DFT results

an additional N atom in a-Ru$_{80}$P$_{20}$ (one simulation cell, highest-energy saddle on the lowest-barrier system-spanning path, near neighbours Ru 1.87, 1.89, 1.95, 2.00 Å, without ZPE) was studied in RPBE on rescaled r²SCAN geometries (remark: not checked against measurements; for H in metallic glasses such barriers are mostly above the measured ones; a learned potential made the glass), where its activation energy Q$_{p}$ for permeation from gaseous N$_{2}$ on a per-atom basis equals 2.06 eV and its activation energy for diffusion equals 1.29 eV.